orthorhombic MgSiN2 [Pna21, orthorhombic], neutral V_{Si} center, supercell size: 32 atoms, reference: pure elements
functional: r²SCAN
remark: doubtful: it includes the strain energy of another functional's geometry
formation energy: 11.57 eV

Pb6SiO8 [P63mc, hexagonal], neutral Li_{i} center, supercell size: 30 atoms, reference: pure elements
functional: SevenNet-0 (machine-learned potential)
formation energy: -1.96 eV

TiSnS3Se [P3m1], neutral Sn-on-Ti antisite, 24-atom cell, from the pure elements
functional: r²SCAN+rVV10
remark: doubtful: it includes the strain energy of another functional's geometry
formation energy: 3.23 eV

CdP2 [Pna21], neutral P vacancy (site 1 of 2), 24-atom cell, Cd-rich
functional: r²SCAN
formation energy: 1.99 eV

SnMgO2 [Pm, monoclinic], neutral Mg_{Sn} center (site 1 of 3), supercell size: 24 atoms, reference: pure elements
functional: PBEsol+D3
remark: doubtful: it includes the strain energy of another functional's geometry
formation energy: -1.87 eV

WTaSSe3 [P3m1, trigonal], neutral V_{Se} center (site 2 of 3), supercell size: 24 atoms, reference: pure elements
functional: optB88-vdW
formation energy: 2.35 eV

PbGeO3 [R-3c, rhombohedral], neutral V_{Ge} center, supercell size: 40 atoms, reference: pure elements
functional: GGA-PBE
remark: doubtful: it includes the strain energy of another functional's geometry
formation energy: 4.75 eV

Zn2MgO3 [I-4m2, tetragonal], neutral Mg_{Zn} center, 30-atom supercell at -2.4% equibiaxial strain parallel to (001), pure elements as reservoirs
functional: revPBE+D3(BJ)
remark: doubtful: it includes the strain energy of another functional's geometry
formation energy: -2.33 eV

Al2GaInO6 [R3, rhombohedral], neutral V_{O} center (3-fold site), supercell size: 40 atoms, reference: pure elements
functional: GGA-PBE
formation energy: 4.82 eV

Pd4S [P-421c], neutral Pd-on-S antisite, 40-atom cell, Pd-rich
functional: r²SCAN+rVV10
remark: doubtful: it includes the strain energy of another functional's geometry
formation energy: 2.16 eV

α-quartz SiO2, neutral Li_{i} center, 27-atom supercell, Si-rich conditions
functional: PBE+D3
remark: doubtful: it includes the strain energy of another functional's geometry
formation energy: 1.01 eV

NaOH [Pbcm, orthorhombic], neutral H_{i} center, supercell size: 24 atoms, reference: pure elements
functional: PBEsol+D3(BJ)
remark: doubtful: it includes the strain energy of another functional's geometry
formation energy: 2.08 eV

HfMoC [Pnma], neutral Mo vacancy, 24-atom cell, from the pure elements
functional: GGA-PBE
formation energy: 3.70 eV

ordered Ge0.75Si0.25 [Cm, monoclinic], neutral V_{Ge} center (site 1 of 9), 36-atom supercell, Si-rich conditions
functional: r²SCAN+rVV10
remark: doubtful: it includes the strain energy of another functional's geometry
formation energy: 3.24 eV

SnGeSi6 [P-42m], neutral Ge vacancy, 32-atom cell, from the pure elements
functional: PW91
remark: doubtful: it includes the strain energy of another functional's geometry
formation energy: 2.23 eV

CdCu2O4 [I41/amd, tetragonal], neutral V_{Cd} center, supercell size: 28 atoms, reference: pure elements
functional: SevenNet-0 (machine-learned potential)
formation energy: 3.76 eV

simple cubic Ge, neutral Ge_{i} center, supercell size: 32 atoms, reference: pure elements
functional: r²SCAN
formation energy: 0.95 eV

GeSi2O6 [C2, monoclinic], neutral V_{Ge} center, supercell size: 36 atoms, reference: pure elements
functional: r²SCAN
formation energy: 12.69 eV

CuSe2 [Pa-3], neutral Cu vacancy, 24-atom cell, Se-rich
functional: GGA-PBEsol
formation energy: 0.54 eV

Ba5Si3 [P4/ncc], neutral N interstitial, 32-atom cell, Si-rich
functional: GGA-PBEsol
formation energy: -1.17 eV

Fe2B [I4/mcm, tetragonal], neutral H_{i} center, 24-atom supercell, B-rich conditions
functional: MACE-MPA-0 (machine-learned potential)
formation energy: 0.59 eV

Pb3MgO4 [P4mm, tetragonal], neutral V_{O} center (2-fold site), supercell size: 32 atoms, reference: pure elements
functional: SevenNet-0 (machine-learned potential)
remark: doubtful: it includes the strain energy of another functional's geometry
formation energy: 3.56 eV

tetragonal SiS2, neutral V_{S} center, 24-atom supercell, Si-rich conditions
functional: PET-OMat-S (machine-learned potential)
formation energy: 1.26 eV

M-type TaLuO4 [C2/c, monoclinic], neutral V_{Ta} center, supercell size: 24 atoms, reference: pure elements
functional: GGA-PBEsol
remark: doubtful: it includes the strain energy of another functional's geometry
formation energy: 17.22 eV

Pd2Si [I4/mmm], neutral Si interstitial, under +1.5% of biaxial strain in the (001) plane, 24-atom cell, Si-rich
functional: LAK
remark: doubtful: it includes the strain energy of another functional's geometry
formation energy: 2.37 eV

double perovskite Sr2AlTaO6 [Fm-3m], neutral Sr vacancy, 40-atom cell, from the pure elements
functional: vdW-DF-cx
remark: doubtful: it includes the strain energy of another functional's geometry
formation energy: 9.32 eV

Si3CGe2 [Cm], neutral Si vacancy (next to 1 C), 30-atom cell, from the pure elements
functional: PET-MAD-S 1.6 (machine-learned potential)
formation energy: 2.14 eV

TlI [I4/mmm, tetragonal], neutral I_{i} center, biaxially strained by +1% in the (001) plane, supercell of 32 atoms, iodine-rich
functional: PET-OMat-S (machine-learned potential)
formation energy: 0.77 eV

AlScO3 [R-3, rhombohedral], neutral V_{Sc} center, supercell size: 40 atoms, reference: pure elements
functional: WC
remark: doubtful: it includes the strain energy of another functional's geometry
formation energy: 12.76 eV

Ga4PAs2Sb [P3m1], neutral Ga vacancy (next to 1 As and 3 Sb), 32-atom cell, from the pure elements
functional: PET-OMAD-S (machine-learned potential)
formation energy: 1.43 eV

ordered In1.5Al0.5O3 [R3, rhombohedral], neutral Al_{In} center (site 2 of 3), supercell size: 40 atoms, reference: pure elements
functional: MACE-MPA-0 (machine-learned potential)
formation energy: -3.01 eV

NiSi2 [Fm-3m, cubic], neutral V_{Ni} center, 24-atom supercell, Si-rich conditions
functional: SCAN
remark: doubtful: it includes the strain energy of another functional's geometry
formation energy: 1.42 eV